crystal  space group  case  method  Al–H bond length at the defect (64-site supercell, single k-point) [Å]
zinc-blende ZnS  F-43m  Al on Zn's site next to interstitial H, charge 0, C3v symmetry  RPBE at r²SCAN's lattice  1.646